DFT results

- SnGeSeTe (Cc), (010) surface, 8.4 Å film: MACE-MPA-0 (machine-learned potential) surface energy γ 0.16 J/m²
- reidite (zirconium(IV) silicate), Re at the Zr position (ReZr), 1 in 8: mTASK calculated width of the largest electronic gap close to EF 2.093 eV, calculated E_LUMO − E_HOMO 1.734 eV [observed: undoped ZrSiO4 (body-centred tetragonal, I41/amd): band gap = 6.5 eV (approximate experimental value)]
- (110) Nb₂MnPd surface (#123), 8.1 Å film: HSE calculated bandgap 0.00 eV
- La₂Pt₄AuSn₃ (#115), neutral vacant Pt site (VPt) (site 3 of 3), 30-atom cell, from the pure elements: r²SCAN (remark: doubtful: it includes the strain energy of another functional's geometry) ΔEf 1.35 eV
- Ca2Ni3CuGa4 (P-4m2), neutral Ni vacancy (4-fold site), 30-atom cell, from the pure elements: LDA (remark: doubtful: it includes the strain energy of another functional's geometry) ΔEf 0.79 eV
- In₃GaAl₄Sb₈ (#6), neutral O in an interstitial position (Oᵢ), 32-atom cell: HSE calculated width of the largest electronic gap close to EF 0.998 eV, calculated E_LUMO − E_HOMO 0.998 eV
- fluorite-type PtSn₂ (#225), Ca at the Pt position (CaPt), 1 in 8: r²SCAN (remark: doubtful) energy of substitution 2.58 eV
- Sc₂Mo₂C₃ (#12): r²SCAN average volume per atom 13.1 Å³/atom
- (11-20) RhNi₂Te₆ surface (#162), 13.4 Å film: GGA-PBEsol density of states within about 0.2 eV of the Fermi energy 0.456 states/eV per atom
- Sc₃Pd₂In₄ (#143), Hf at the Sc position (HfSc), 1 in 9: r²SCAN lattice parameter along the a axis 7.686 Å, lattice parameter c 3.591 Å, average bond length at the dopant site (13 nearest neighbors) 3.166 Å, change in cell volume per atom -0.056 %
- TiSnPtSe₆ (#149), sheet, 1 layer: HSE valence band maximum below the vacuum level 6.11 eV
- ordered PbS₀.₉Se₀.₁ (#12), neutral vacant S site (VS) (site 1 of 5), 40-atom cell, from the pure elements: LDA (remark: doubtful: it includes the strain energy of another functional's geometry) ΔEf 2.73 eV
- PdTa₂Te₆ (#12), neutral vacant Te site (VTe) (site 1 of 3), 27-atom cell: optB88-vdW density of states within about 0.4 eV of the Fermi energy 0.406 states/eV per atom
- (001) Ru₂Si surface (#12), 5.4 Å film: HSE12s density of states within about 0.2 eV of the Fermi energy 0.502 states/eV per atom
- Ti₄Fe₄Co₁₅Au (#160): GGA-PBEsol (remark: doubtful) density of states within about 0.4 eV of the Fermi energy 1.212 states/eV per atom, spin polarization ratio near the Fermi energy -57.35 %, largest single-site spin moment (m_max) 2.797 Bohr magnetons
- Sn₂GeS₂Se₄ (#12), sheet, 1 layer: LDA valence band maximum below the vacuum level 6.10 eV
- V2MnPd8, (100) film, about 13 Å thick (on the ordered crystal's own axes): r²SCAN magnetic moment 0.81 μ_B/atom
- LaAgInGa (#216), Cd at the In position (CdIn), 12.5% Cd: r²SCAN lattice parameter along the a axis 7.183 Å, average bond length at the dopant site (8 nearest neighbors) 3.081 Å, change in cell volume per atom -0.196 %
- AgS₂TaO₇ (#63): rev-vdW-DF2 ΔEf -1.66 eV per atom
- LaPtAs (I41md): r2SCAN+SOC (remark: doubtful: it includes the strain energy of another functional's geometry) ΔEf -1.43 eV per atom
- ZrAuCu (#187): GGA-PBEsol (remark: without LO-TO splitting) highest Γ-point phonon frequency 208 1/cm
- (010) TiBi₂ surface (#70), 7.6 Å film: r2SCAN+D3(BJ)-ATM surface energy γ 0.95 J/m²
- trigermanium tetranitride, (0001) film, about 8 Å thick, with P for the outermost N: LDA calculated min. direct gap 0.957 eV
- Y2Cu2Ga (Immm): r²SCAN ΔEf -0.43 eV per atom
- (11-20) BaPtGa₂ surface (#166), 4.3 Å film: HSE calculated bandgap 0.00 eV
- FrKCl2 (R-3m): GGA-PBEsol CBM effective mass 0.38 m_0
- BiSb3SeTe5 (Cm), sheet, 1 layer: HSE06@PBE (remark: doubtful) valence band maximum below the vacuum level 5.16 eV
- ZrTaCoNi3 (R3m): EAM (force field) B0 162 GPa
- Ba₄BiSe₂ (#141), neutral vacant Bi site (VBi), 28-atom cell, from the pure elements: r²SCAN ΔEf 3.86 eV
- La₄Ir₃Cu (#25), neutral vacant Ir site (VIr) (site 2 of 3), 32-atom cell, from the pure elements: r²SCAN ΔEf 1.09 eV
- (100) RbNa₂NiO₂ surface (#139), 4.6 Å film: HISS (remark: doubtful: this k-mesh is coarse for a metal) valence band maximum below the vacuum level 3.27 eV
- calcium metaplumbate (#62): GGA-PBEsol average volume per atom 13.6 Å³/atom